Calculated properties

Crystal, Symmetry, Method, μ0M [T]
CrF4, P21/c, r2SCAN+U+rVV10, 0.40